Calculated properties

formula; symmetry; functional; result
Tl2PdI2Br4; #139; HSE06; calculated band gap 0.9 eV
NaLiSr2F6; P21/c; r2SCAN; "density 4.02 g/cm³; cohesive energy 4.87 eV/atom"
Ba2BeBiN; #63; HSE06; calculated least direct gap 0.66 eV
Ca2FeO3Br; #129; r²SCAN+rVV10; "density 4.09 g/cm³; energy above competing phases -9 meV/atom; cohesive energy 5.33 eV/atom"